Calculated properties

baddeleyite (ZrO2), Sc-on-Zr substitution (ScZr), charge +1, spin 1, about C1 symmetry, nucleus: Zr with 7 O at 2.06 to 2.25 Å, 2.19 Å from the atom with the most spin by r2SCAN on HSE06 geometries (remark: a lower, rearranged state exists; the isotropic part lacks core polarization; in a test radical the isotropic part was over 25% off the all-electron value) → axial ⁹¹Zr hyperfine coupling b (A∥ = a + 2b) 0.25 MHz
O dangling bond (backed by one Si) with added F near the interface of SiO2 on Si(001) (model 2), d_int = 3.8 Å (in a-SiO2, from interface #2) by HSE06 (remark: one site in one model; the passivant doesn't stay bonded at the defect; the defect moves or rebonds away from this site; its depth differs with its charge; this method missed its lab check) → isotropic Si-29 hyperfine coupling of the atom with the most spin (charge state -1) -85.8 MHz
As dangling bond (backed by two Ga and one As) with O in place of the As near the interface of Al2O3 on As-terminated GaAs(001), in GaAs, 1.2 Å from the lower As-terminated GaAs(001)/Al2O3 interface (no. 2) by TASK (remark: one site in one model; the same calculation in HSE06 missed its lab check) → transition level above valence band of GaAs (-1/-2) 0.79 eV
H interstitial near the interface of pseudomorphic In0.5Ga0.5P with GaAs(001), d = 0.4 Å from interface 1 into GaAs, 1 P bond(s) for q = +1, 1 Ga bond(s) for q = -1 by HSE06 (remark: one site in one model; its depth differs with its charge; this method missed its lab check; includes rebonding) → mass-weighted displacement ΔQ between the charge states (+1/-1) 10.0 amu^½ Å
Ti (space group P63/mmc), interstitial He (He_i) diffusion, slowest axis, ∥ (001) plane by r2SCAN + harmonic transition-state theory (remark: not checked against measurements) → log10 of the diffusivity in m²/s (100 °C) -10.0, log10 of the diffusivity in m²/s (400 °C) -8.1, log10 of the diffusivity in m²/s (800 °C) -7.3, activation energy of diffusion (Arrhenius slope at 400 °C) 0.31 eV, log10 of the diffusion prefactor D0 in m²/s (400 °C) -5.8
aqueous-phase Si–N bond scission by F⁻/NH4⁺ in the SiN_x model cluster Si(NH2)2(OH)-N(SiH3)2, microsolvated by 3 additional H2O, c(preassociated etchant) = 1 mol/L, competing associative path, not the lowest path found by ωB97M-V/C-PCM//B3LYP-D4 (remark: this method missed its lab check; ωB97M-V's Si-N barriers are far below those from measured etch rates) → Gibbs energy barrier at 25 °C (largest rise from the reactants or any minimum reached first) 90.7 kJ/mol
monoclinic HfO2 (space group P21/c), Ba on Hf's site next to W on Hf's site, charge 0, atom: O with 1 W at 1.84 Å, 1 Hf at 2.23 Å and 1 Ba at 2.59 Å, 1.8 Å from the defect by r²SCAN → Bader charge of O (ground state) -1.12 e, change in the Bader charge of O (from the perfect crystal) 0.17 e
amorphous SiO2 on amorphous InGaZnO4, O atom (bonded to 1 H at 1.01 Å, 2 In at 2.12 to 2.19 Å and 1 W at 2.37 Å; bonded to the added H and W; 6.0 Å into the amorphous InGaZnO4 from the other interface) at W on Ga's site with added H (charge +3; spin moment 1 μB; 6.8 Å into the amorphous InGaZnO4 from the interface) in a stack by HSE06 ΔSCF (remark: atoms' shifts narrowly missed their lab check; one small model of the interface; the mean of any spin-split line; includes a wider rearrangement of the stack; an unsure alignment) → core-level O 1s binding-energy shift (relative to the mean line inside the amorphous InGaZnO4 without the defect) 1.93 eV
sapphire (Al2O3), complex of a La-on-Al substitution and a F-on-O substitution (LaAl–FO), charge -1, atom: Al with 1 F at 1.81 Å and 5 O at 1.86 to 2.04 Å, 1.8 Å from the defect by r²SCAN → Bader charge of Al (ground state) 2.46 e, change in the Bader charge of Al (from the perfect crystal) -0.05 e
Ni (space group Fm-3m), He_i at the pure edge dislocation, b = (1/2)⟨110⟩,, b = 1/2⟨110⟩, line direction ⟨112⟩, slip plane (111), defect spacing of 8.7 Å along the line by RPBE → distance from He to its nearest atom (in the bulk) 1.79 Å, Löwdin charge of He (in the bulk) 0.12 e, Hirshfeld moment of He (in the bulk) 0.01 μB
the reaction CH3CH2I* → C2H5* + I* on Ru(0001) precovered with 2.9 PF3 per nm², 1.02 nm² cell by r2SCAN+rVV10//rev-vdW-DF2 (remark: not checked against measurements) → reaction energy (each species adsorbed separately) -1.76 eV
dissociation of adsorbed N2H4 into 2 adsorbed NH2 on Rh(211) at a Cp precoverage of 1.7 nm⁻², 1.78 nm² surface supercell by harmonic transition-state theory on rev-vdW-DF2 (remark: this method missed its lab check on clean surfaces' barriers; the search may have missed a lower arrangement of the layer) → log10 of the forward rate constant in s⁻¹ (200 °C) 10.6, log10 of the forward rate constant in s⁻¹ (300 °C) 11.1, log10 of the forward rate constant in s⁻¹ (400 °C) 11.4, log10 of the backward rate constant in s⁻¹ (300 °C, per site at unit coverages) -9.5
AlP (space group F-43m), interstitial Zn at the P core of the 30° Shockley partial, Burgers vector 1/6⟨112⟩, line along ⟨110⟩, glide plane (111), core structure: glide set, with its core atoms paired along the line, one defect per 15.5 Å of line by HSE06 on r2SCAN geometries (remark: the same calculation in r2SCAN missed its lab check in Si) → binding energy to the dislocation (positive if they attract, Fermi level at mid-gap, charge 0 at the core and +2 in the bulk) 1.89 eV, binding energy to the dislocation (positive if they attract, charge 0) 3.17 eV
thermal CpCo(CO)2 + H2O ALD process for Co on the Co(0001) surface, doses: 10 Pa for 2 s then 100 Pa for 10 s, with 5 s purges by a mean-field microkinetic model on optB88-vdW//rev-vdW-DF2 (worse than guessing on published processes) (remark: this model missed its lab check; the model has no sink for the precursor's carbon, so any that stays limits growth; no growth of Co, with solid C favoured; that may be false, as this functional puts deposition too far uphill) → net Co growth per cycle (100 °C) 0.00 atoms/nm², net Co growth per cycle (200 °C) 0.00 atoms/nm²
melt-quenched amorphous InGaZnO4 (quench rate 270 K/ps), O atom (of those within 4 Å) whose 1s level changes most at an O vacancy (charge +2) by r2SCAN with a full core hole (remark: such values missed their lab check; a learned potential made the glass; some sites aren't minima in HSE06; some sites include a lasting rearrangement of the glass) → onset of the O K-edge absorption (where the cross-section reaches 0.25 Mb, with 1 eV broadening, calibrated to ZnO's measured peak, mean over 34 sites) 531.92 eV, onset of the O K-edge absorption (where the cross-section reaches 0.25 Mb, with 1 eV broadening, calibrated to ZnO's measured peak, lowest of 34 sites) 530.27 eV, onset of the O K-edge absorption (where the cross-section reaches 0.25 Mb, with 1 eV broadening, calibrated to ZnO's measured peak, highest of 34 sites) 532.72 eV, scatter (1σ) of the onset of the O K-edge absorption (over 34 sites) 0.66 eV, onset of the O K-edge absorption (where the cross-section reaches 0.25 Mb, with 1 eV broadening, calibrated to ZnO's measured peak, mean over the 4 sites where it's bonded to 2 In and 1 Ga) 531.30 eV, onset of the O K-edge absorption (where the cross-section reaches 0.25 Mb, with 1 eV broadening, calibrated to ZnO's measured peak, mean over the 3 sites where it's bonded to 2 In and 2 Zn) 531.83 eV
Ir(CH2CHCH2)3 adsorbed on the Ir(211) surface precovered with 7.7 × 10^14 NH/cm², 1.82 nm² surface supercell by rev-vdW-DF2 (remark: a rough estimate, and no saddle) → energy to press the molecule through the layer, relative to the gas 0.25 eV
gas-phase conversion of RuF5 to Ru(OOH)F4 via protonolysis by H2O2 with release of HF by transition-state theory with Eckart tunneling on CCSD(T)//ωB97X-D3(BJ) (ωB97X-V for some structures) (remark: the same calculation in ωB97M-V missed its lab check on rates; overstated, as the saddle lies below the reactants; its basis overbinds saddles with such heavy atoms, so the barrier is probably too low) → log10 of the rate constant in cm³ molecule⁻¹ s⁻¹ (100 °C, high-pressure limit) -12.8, log10 of the rate constant in cm³ molecule⁻¹ s⁻¹ (200 °C, high-pressure limit) -12.9, log10 of the rate constant in cm³ molecule⁻¹ s⁻¹ (300 °C, high-pressure limit) -12.9, log10 of the rate constant in cm³ molecule⁻¹ s⁻¹ (400 °C, high-pressure limit) -12.9
α-cristobalite SiO2(101) slab with single (Q3) silanols at a coverage of 4.9 nm⁻², Cl atom (in Cl2Si; bonded to Si; accepting an H bond from O; one of 2 alike) of the adsorbed product of the step O-H* + O-SiCl3* → (O)2SiCl2* + HCl (earlier: SiCl4 binds at O-H and loses Cl as HCl), areal coverage of 0.61 per square nanometer by r2SCAN ΔSCF on r2SCAN+rVV10 geometries (remark: not checked against measurements; the product may have lower forms) → core-level Cl 2p3/2 binding-energy shift (relative to Cl bonded to Si in gaseous SiCl4) -0.26 eV, initial-state part of the Cl 2p3/2 shift (relative to Cl bonded to Si in gaseous SiCl4) 0.29 eV, final-state (screening) part of the Cl 2p3/2 shift (relative to Cl bonded to Si in gaseous SiCl4) -0.55 eV
a shorted capacitor of polar (Pca21) Hf0.5Zr0.5O2 (111) between Pt(111) electrodes, 6 cation planes thick, ordered alloy, fcc Pt strained to fit the film, abrupt single-domain model, polarization counted from cubic fluorite, with Si in place of all the outermost cations at its top interface, polarized toward the top interface by PBEsol on r2SCAN+rVV10 geometries (remark: not checked against measurements; an electrode reconstructed; rough, as the potential in the film isn't linear; an electrode reconstructed in the reference capacitor) → shift of the top interface's electron barrier from the stoichiometric interface's -0.56 eV
a free-standing (101) film of 5 cation layers cut from tetragonal (P42/nmc) Hf0.5Zr0.5O2, indexed on a 3.6 × 3.6 × 5.2 Å cell, Hf and Zr in alternate planes, with 3 HCl taken up on each face per 45 Å² cell by r2SCAN+rVV10 (remark: not checked against measurements; it may have no barrier to the lower form; only metastable) → surface energy (mean of both faces, relative to the crystal and free HCl at 0 K) -0.09 J/m², energy above the lowest structure found for this film 18 meV per cation
bare Ta(110), Mo atom (in C5MoO5; bonded to 5 C, and to 2 Ta of the surface) of the adsorbed product of the step Mo(CO)6 → Mo(CO)5* + CO*, coverage 0.81 per nm² by r2SCAN ΔSCF on r2SCAN+rVV10 geometries (remark: not checked against measurements; the product may have lower forms; less sure for a transition metal in a compound) → core-level Mo 3d5/2 binding-energy shift (relative to Mo bonded to 6 C in gaseous hexacarbonylmolybdenum, after adding the adsorbate-free surface's work function) -2.08 eV, initial-state part of the Mo 3d5/2 shift (relative to Mo bonded to 6 C in gaseous hexacarbonylmolybdenum, after adding the adsorbate-free surface's work function) 0.66 eV, final-state (screening) part of the Mo 3d5/2 shift (relative to Mo bonded to 6 C in gaseous hexacarbonylmolybdenum, after adding the adsorbate-free surface's work function) -2.74 eV
H-terminated Si(110) (apart from the reaction site), band of the antisymmetric Ge-H stretch of GeH3 bonded to Ge (2 modes per cell) at the reacting site after the step Ge2H6(g) → GeH3* + GeH3* (at two bonded surface atoms (bare Ge and bare Ge)), 1.3 nm² supercell by PBEsol (remark: not checked against measurements; the product may have lower forms; rough, from few k-points) → infrared intensity (per cell, summed over both in-plane directions) 300 km/mol
P21/c monoclinic phase of HfO2 with Ba dopants on 6.25% of cation sites and W co-dopants on 6.25%, zero stress, one Hf28Ba2W2O64 special quasirandom structure (SQS) by HSE06 (remark: not checked against measurements) → calculated band gap (counting any defect levels) 4.15 eV
zinc-blende InP (space group F-43m), Cd on In's site next to Si on In's site, charge 0, Cs symmetry, local vibrational mode: the 7th highest of 8 found about its light atoms, in a phonon gap by r²SCAN (remark: its lab check passed, but had no case like this; further local modes may be missing) → isotope shift of the harmonic wavenumber (³⁰Si in place of ²⁸Si at the defect's Si) -1.9 cm-1